Na3Tl2InO6 [C2/m] | HSE06 | computed E_g^dir: 2.318 eV
HgB2C8N8 [P-3m1] | PBEsol+D3 | computed E_g^dir: 4.646 eV
AgC2N3 [Pnma], +2% biaxial strain in the (001) plane, other dimensions held | r2SCAN | computed E_g^dir: 4.156 eV
Sn2Ge3S2Se3 [R3m] | HSE06 | computed E_g^dir: 0.508 eV